Calculated properties

- Sc3GaO (Pm-3m): phonons alone in r2SCAN, at 300 K r2SCAN electron mean free path at 300 K, including any spin-orbit correction 4.6 nm, ρph(300 K) 32.45 uOhm cm
- ZnBe3Te4 (No. 215): AMSET without the carriers' screening of phonons (r2SCAN's bands fitted to HSE06's, with spin-orbit coupling) relative contribution of polar optical phonons to electron scattering in the pure crystal at 600 K 92 %, thermoelectric power factor (PF) anisotropy ratio, best/worst axis, with electron doping optimised for the best axis (AMSET, T = 600 K) 1.0, AMSET-calculated best-axis power factor (PF) at 600 K, maximized over electron concentration 37.3 μW/(cm K²), σ (AMSET, ne = 10¹⁹ cm⁻³, T = 600 K) 59 S/cm, AMSET carrier mobility at an n-type doping level of 10¹⁹ cm⁻³ and T = 600 K 37 cm2/V·s